Calculated properties

Compound  System  Theory  Remark  Result
neutral C atom interacting with a neutral Zr atom in vacuum  lowest electronic state found, classical scattering, repulsive part of the potential, Zr projectile on a stationary C target, lab-frame energy  scalar-relativistic r²SCAN  not checked against measurements  nuclear stopping cross-section εn at an incident energy of 860 eV 433 eV Å²; nuclear stopping cross-section εn at an incident energy of 2579 eV 768 eV Å²; nuclear stopping cross-section εn at an incident energy of 8595 eV 1180 eV Å²; nuclear stopping cross-section εn at an incident energy of 25785 eV 1530 eV Å²
dipolar dissociation (DD) channel e⁻ + PtBr2(CO) → Br⁻ + [PtBr(CO)]⁺ + e⁻ (gas phase)  -  B2GP-PLYP-D3(BJ)//ωB97X-D3(BJ)  not checked against measurements  reaction threshold energy from thermochemistry at 0 K 8.55 eV
dissociative electron capture by gaseous AsS2 to give AsS⁻ and atomic sulfur  -  PBE0-D3(BJ)//ωB97X-D3(BJ)  not checked against measurements  reaction threshold energy from thermochemistry at 0 K 1.05 eV
amorphous oxide of Ga and Zn in the atomic ratio 1:1  Zn atom (bonded to 5 O at 1.94 to 2.39 Å), quenched sample no. 1, free of defects  HSE06 on r²SCAN geometries  such values missed their lab check; a learned potential made the glass  ⁶⁷Zn quadrupolar coupling constant C_Q -10.2 MHz